ωB97X-D3(BJ) predicts that the gas-phase protonolysis TS for SiH₃CH₃ + H₂ → SiH₄ + CH₄ (singlet path) has a magnitude of the imaginary vibrational frequency of 1667 1/cm, a length of the additional Si-H bond between the two reactants of 1.64 Å, a Mayer bond index of the additional Si–H bond joining the two reactants of 0.33 and a Hirshfeld fragment charge (first reactant) of 0.04 e.